The Hf–H complex (Hf<sub>Y</sub>–H<sub>i</sub>) in C-type yttria (defect charge -1, C1 point symmetry) was studied in RPBE at r²SCAN's lattice, where its average H–Y bond length over 4 bonds to the defect H equals 2.310 Å.